We ran Hartree-Fock on CdZn3O4 (R3m) (-2.4% biaxial strain in the (11-20) plane) and found that its energy relative to the unstrained cell is 11.19 meV/atom and its mean in-plane stress, positive in tension is -5.549 GPa.
We ran r2SCAN on Cs3KLi2P2 (cesium potassium lithium phosphide) (Pm, no. 6) (shear strain of +3.38% between the [001] and [010] directions) and found that its energy relative to the unstrained cell is 0.974 meV/atom and its shear stress is 0.274 GPa.
We ran HSE06 on Co3Pt6Cu2Ni (C2/m) and found that its volume is 13.9 Å³ per atom.
When ordered Hg0.25Zn0.75Te (R3m, no. 160) is calculated with r2SCAN, the lowest optical phonon at the zone centre (negative if imaginary) is 22.45 cm⁻¹.
When Sn2O3 (P21/c) is calculated with PBEsol, the static permittivity is 20.6.
When the Zr-Ru-Cu compound Zr4RuCu (Cmmm, no. 65) ((100)-plane biaxial strain: +1%) is calculated with r2SCAN, the density of states within about 0.2 eV of the Fermi level is 0.601 states/eV per atom, the energy relative to the unstrained cell is 2.262 meV/atom and the mean in-plane stress, positive in tension is 1.883 GPa.
We ran HSE06+D3(BJ) on rhombohedral Sb2Te3 (R-3m, no. 166) (shear strain of +2.4% between the [11-20] and [0001] directions) and found that its calculated smallest direct gap is 0.166 eV, its energy relative to the unstrained cell is 2.327 meV/atom and its shear stress is 0.894 GPa.
We ran PBEsol+D3(BJ) on KNa2Sb (potassium sodium antimonide) (Fm-3m, no. 225) and found that its volume is 26.3 Å³ per atom.
When CaIrP (P-6m2) is calculated with PET-OMat-S (machine-learned potential), the volume is 19.9 Å³ per atom.
We ran MACE-MPA-0 (machine-learned potential) on Cu3O (P6322) and found that its energy of formation is -0.19 eV per atom.
When SrTa2S5O (Cm) is calculated with PBEsol, the volume is 21.6 Å³ per atom.
We ran HSE06 on YLu3Zr2P6 (yttrium lutetium zirconium phosphide) (Amm2, no. 38) ((010)-plane biaxial strain: -1.5%) and found that its calculated band gap is 0.00 eV.